{"compound": "bare (0001) face of beta-Si3N4", "system": "surface Si atom (bonded to 3 N, and to Cl of the adsorbate; 0.3 Å below the adsorbate-free surface's top heavy atom) beside intact adsorbed Cl2, adsorbed at a surface density of 0.67 × 10¹⁴ per cm²", "method": "r2SCAN ΔSCF on r2SCAN+rVV10 geometries", "remark": "its lab check passed, but had no case like this; the surface is metastable, as it has a lower form; at best metastable, as a reacted form is lower", "BE(Si 2p3/2) relative to E_vac of the surface prior to adsorption (single-line experimental calibration) [eV]": 107.10, "Si 2p3/2 binding energy shift relative to the substrate peak [eV]": 0.29, "initial-state component of the Si 2p3/2 binding energy shift with respect to the substrate line [eV]": 0.39, "ΔBE_final(Si 2p3/2) vs. substrate peak [eV]": -0.10}
{"compound": "zirconium diboride (ZrB2)", "space_group": "P6/mmm", "system": "vacancy-mediated migration of Rh, on the Zr sublattice, in a pair with one Zr vacancy", "method": "r²SCAN", "remark": "not checked against measurements; activation energies built on it missed their lab check", "migration energy in the (001) plane [eV]": 4.54, "E_saddle,max (solute hops) − E_min (solute–vacancy pair) [eV]": 2.33}
{"compound": "wet chemical oxidation of the Ge-Si bond in SiGe (cluster model GeH2(OH)-SiH3) by aqueous H2SO5", "system": "+3 explicit H2O, [preassociated etchant] = 1 M, stepwise oxidation", "method": "ωB97M-V/SMD//B3LYP-D4", "remark": "this method missed its lab check", "electronic energy of the entrance-channel complex relative to the separated-reactant asymptote [kJ mol⁻¹]": -44.3, "ΔE_el(separated reactants → TS1, Si–O formation + 2 H transfers) [kJ mol⁻¹]": 16.5, "intermediate (bond intact) ΔE_el vs. infinitely separated reactants [kJ mol⁻¹]": 12.9, "electronic energy of the second transition state relative to the separated reactants (Ge-O forms, Ge-Si breaks, O-O breaks and H transfer) [kJ/mol]": 24.0, "ΔE_elec of the product complex vs. separated reactants [kJ mol⁻¹]": -510.6}
{"compound": "amorphous mixed oxide of indium, gallium and zinc in the atomic proportions 2:3:1", "system": "O atom (bonded to 3 In; 2.73 Å from the defect) at interstitial H (charge -1; as H on metal; nearest metals Ga at 1.5 Å, Ga at 2.5 Å, Ga at 2.7 Å, In at 2.9 Å and In at 3.2 Å)", "method": "r²SCAN", "remark": "not checked against measurements; a learned potential made the glass; usually not the lowest form at this charge; without the cell's charged background, about 0.2 eV higher per unit of positive charge; with the core hole its sign may differ", "O 1s XPS binding energy shift (initial-state approximation) referenced to the mean of all O sites in the defect-free film [eV]": -0.29, "initial-state contribution to the O 1s binding energy shift, referenced to the same atom with no defect present [eV]": 0.04}
{"compound": "amorphous In-Ga-Zn oxide (In:Ga:Zn = 1:1:2)", "system": "hydroxyl's O at an O vacancy holding two H (charge +2)", "method": "HSE06 ΔSCF on r2SCAN geometries", "remark": "a learned potential made the glass; some sites include a lasting rearrangement of the glass", "site-to-site variation (1σ) in the O 1s core-level shift across 8 sites [eV]": 0.33}
{"compound": "transition state of the gas-phase ligand exchange Cu(P(CH3)3)(acac) + Al(CH3)3 → Cu(P(CH3)3)(CH3) + Al(acac)(CH3)2", "system": "singlet path; acac: acetylacetonate", "method": "ωB97X-D3(BJ)", "magnitude of the imaginary wavenumber [cm^-1]": 73, "sum of Hirshfeld atomic charges Σq over the fragment from reactant 1 [e]": 0.25}
{"compound": "heavily doped InAs (F-43m) with 1.56% substitution of In by Hg ([Hg] = 2.8×10²⁰ cm⁻³)", "system": "ordered neutral dopants, r2SCAN+rVV10 lattice parameters of the pristine host, spin-orbit coupling neglected", "method": "TASK on r2SCAN geometries", "remark": "not checked against measurements", "E_VBM − E_F [eV]": 0.114, "E_C − E_F [eV]": 0.711}
{"compound": "ruthenium dioxide (RuO2)", "space_group": "P4_2/mnm", "system": "decohesion between adjacent (001) planes, rutile phase, mixed Ru/O termination on both faces, cut through a 1.55 Å interlayer gap", "method": "PBEsol on rescaled r2SCAN geometries", "remark": "not checked against measurements; alternating moments, which are left out, would lower it", "sum of the unrelaxed surface energies of the two cleavage faces (γ_1 + γ_2) [J/m²]": 5.14, "ideal cleavage strength (rigid separation, estimated at the opening where the r2SCAN stress peaks) [GPa]": 47.7}
{"compound": "reactant complex of the gas-phase silylation Cu(dmap)2 + SiH2Cl2 → Cu(SiHCl2)(dmap) + Hdmap", "system": "doublet; Hdmap: 1-dimethylamino-2-propanol, dmap: 1-dimethylamino-2-propoxide", "method": "ωB97M-V//ωB97X-D3(BJ)", "remark": "not checked against measurements", "enthalpy relative to the separated reactants at 298 K [kJ mol⁻¹]": -59.9}
{"compound": "Nb diffusion in bulk Rh", "method": "RPBE", "remark": "the same calculation in r2SCAN missed its lab check", "energy difference between substitutional Nb and the most stable state of Nb there [eV]": 0.00, "relative stability of the Nb_Rh–V_Rh pair (energy above the most stable Nb state there) [eV]": 1.60}
{"compound": "tungsten carbide (WC)", "space_group": "P-6m2", "system": "random substitution of tungsten by titanium, concentration 6% on the tungsten sublattice, 2.9 per 100 sites overall", "method": "GGA-PBEsol", "minimum Ti–Ti nearest-neighbor distance [Å]": 4.03, "minimum Ti–W nearest-neighbor distance [Å]": 2.80, "minimum Ti–C nearest-neighbor distance [Å]": 2.18, "minimum W–W nearest-neighbor distance [Å]": 2.82, "minimum W–C nearest-neighbor distance [Å]": 2.16, "minimum C–C nearest-neighbor distance [Å]": 2.76}
{"compound": "SiHCl2 adsorbate on Ni/Si-terminated NiSi(111) with a preadsorbed Me-amd density of 1.9 nm⁻²", "system": "1.54 nm² cell, Me-amd: N,N'-dimethylacetamidinate", "method": "r2SCAN+rVV10//rev-vdW-DF2", "remark": "the same calculation in rev-vdW-DF2 missed its lab check on clean surfaces; the layer rearranges into a higher form than its reference, and a lower one may exist; the search may have missed a lower arrangement of the layer; the clean surface's cell may differ in width", "ΔΔE_ads vs. clean surface (positive = weaker binding) [eV]": 0.04}
{"compound": "the aqueous cleavage of the Al-P bond of AlCl2(H2O)-PH2 (a cluster model of AlP) by H3PO4", "system": "3 further explicit waters, etchant at 1 mol/L, a path on which the metal first binds the new group", "method": "ωB97M-V/SMD//B3LYP-D4", "remark": "this method missed its lab check; the vibrations don't confirm a saddle; includes the metal's uptake of water; the metal may hold too few waters", "ΔG of TS2 vs. separated reactants (Al–O formation, 25 °C) [kJ mol⁻¹]": -33.0}
{"compound": "HfO2", "space_group": "Pca21", "system": "F on O's site next to Y on Hf's site, charge +1, spin 1/2, on the O site with 3 Hf at a mean 2.10 Å, about C1 symmetry, nucleus: O with 2 Hf at 2.12 to 2.17 Å, 1 Y at 2.36 Å and 1 O at 2.39 Å, with the most spin", "method": "HSE", "remark": "the electron may be partly the host's own", "¹⁷O principal hyperfine coupling constant (smallest in magnitude) [MHz]": 53.9, "principal component of A(¹⁷O) with the second-largest magnitude [MHz]": 55.2, "principal component of A(¹⁷O) with the largest absolute value [MHz]": -260, "core-polarisation term of the isotropic ¹⁷O HFCC [MHz]": 89.6}
{"compound": "cubic indium oxide", "system": "Hf_In-Mg_In pair, net charge 0, two In sites with In–O bond lengths of 2.13–2.23 Å (×6) and 2.18 Å (×6) respectively", "method": "r²SCAN", "remark": "such values missed their lab check", "mean initial-state O 1s binding energy shift of 2 atoms at 3.5 Å from the defect centre, relative to the pristine crystal [eV]": -0.51, "O 1s binding energy shift relative to defect-free bulk in the initial-state approximation (single atom 3.6 Å from the defect centre) [eV]": 0.06}
{"compound": "amorphous ternary oxide containing indium and gallium in a mole ratio of 1 to 2", "system": "Ga atom (with a share of the trapped electrons; neighbours O at 1.87, 1.95 and 1.97 Å; nearest metal Ga at 2.42 Å; 1.6 Å from the defect) at an O vacancy (charge 0; the missing O was bonded to 3 Ga; nearest metals Ga at 1.4 Å, Ga at 1.6 Å, Ga at 2.3 Å, In at 3.2 Å and In at 3.7 Å)", "method": "HSE06 ΔSCF on r2SCAN geometries", "remark": "not checked against measurements; a learned potential made the glass; includes a lasting rearrangement of the glass", "core-electron binding energy shift ΔCEBE of Ga 2p from the Ga mean in the defect-free film [eV]": -0.22}
{"compound": "W(110) with one atom added on the surface", "system": "reaction W(CO)3* → W(CO)3(g) at the added W atom (originally bonded to 4 W), periodic surface cell, 1.77 nm² in area", "method": "r2SCAN+rVV10", "remark": "not checked against measurements; a state may be metastable", "energy change on desorption of the etch product [eV]": 7.69}
{"compound": "amorphous SiO2 with 4.1 F per nm²", "system": "N atom (bonded to 2 C and Hf, and to Si of the surface) of intact adsorbed HfCp(NMe2)3, coverage 0.69 per nm²", "method": "r2SCAN+rVV10", "remark": "one small patch, and a learned potential made the glass; the surface is metastable, as it has a lower form", "N–C bond length [Å]": 1.49, "N–Hf bond length [Å]": 2.37, "adsorbate–surface N–Si bond length [Å]": 1.86, "vertical distance above the highest heavy atom of the adsorbate-free surface [Å]": 0.6}
{"compound": "wurtzite aluminum nitride", "space_group": "P6_3mc", "system": "Hf_Al-Hf_Al pair, charge -1, spin 1/2, about Cs symmetry, nucleus: Al with 4 N at 1.86 to 1.90 Å, 3.14 Å from the atom with the most spin, mean of 2 alike", "method": "DD-PBE0 on HSE06 geometries", "remark": "the isotropic part lacks core polarization", "isotropic hyperfine parameter a for ²⁷Al [MHz]": 10.8, "²⁷Al dipolar hyperfine coupling b (A_∥ = a_iso + 2b) [MHz]": 0.17}
{"compound": "cubic yttrium oxide", "system": "N_O-V_Y pair, charge 0, spin 1, on the Y site with 6 O at a mean 2.28 Å, about C1 symmetry, nucleus: Y with 6 O at 2.18 to 2.63 Å, 3.42 Å from the atom with the most spin, mean of 2 alike", "method": "r2SCAN on HSE06 geometries", "remark": "the isotropic part lacks core polarization", "⁸⁹Y isotropic hyperfine coupling constant [MHz]": -3.84, "⁸⁹Y uniaxial hyperfine constant (A∥ − a_iso)/2 [MHz]": -0.59}
{"compound": "formation of SiH(CH3)2* and CH3* from SiH(CH3)3* on molybdenum (110) precovered with N(CH3)2 at an areal density of 4.5 × 10¹⁴ cm⁻²", "system": "slab area 1.12 × 10⁻¹⁴ cm² per cell", "method": "r2SCAN+rVV10//rev-vdW-DF2", "remark": "the same calculation in rev-vdW-DF2 missed its lab check on clean surfaces' barriers; the layer rearranges into a higher form than its reference, and a lower one may exist; the barrier may be too low, as DFT didn't follow the whole path", "activation energy (E_a) relative to the adsorbed reactant state [eV]": 2.05, "E_TS relative to the gas-phase reactant [eV]": 1.68}
{"compound": "2H-WS2 (P63/mmc) with Mo on 4.17% of the W sites (7.7×10²⁰ cm⁻³)", "system": "bulk layered crystal, periodic array of neutral dopants, at the undoped r2SCAN+rVV10 lattice, no spin-orbit coupling", "method": "TASK on r2SCAN+rVV10 geometries", "remark": "not checked against measurements", "separation above the conduction band edge of the valley at 0.25 of the way from K to H, undoped host [eV]": 0.022, "doping-induced change in the energy of the conduction valley at 0.25 of the way along K→H relative to the CBM [eV]": -0.011}
{"compound": "step H2O* → OH* + H* on O-precovered CsCl-type RuSi(110) (Ru/Si termination, 13.4 O nm⁻²)", "system": "slab area 0.97 × 10⁻¹⁴ cm² per cell", "method": "rev-vdW-DF2", "remark": "this method missed its lab check on clean surfaces' barriers; the surface itself rearranges; the layer has a lower arrangement that the search missed; the layer rearranges into a higher form than its reference, and a lower one may exist; may include a further rebuilding of the surface", "activation energy (E_a) relative to the adsorbed reactant state [eV]": 1.14}
{"compound": "decomposition of Al(CH3)2Cl* to Al(CH3)2* + Cl* over Al/Ni-terminated NiAl(110) in the presence of coadsorbed CH3 (7.5 nm⁻²)", "system": "slab area 0.94 × 10⁻¹⁴ cm² per cell", "method": "RPBE//rev-vdW-DF2", "remark": "this method puts whole depositions too far uphill; an adsorbed state may be short-lived; the layer rearranges into a higher form than its reference, and a lower one may exist; the layer has a lower arrangement that the search missed", "ΔE_rxn (species adsorbed separately) [eV]": 0.72}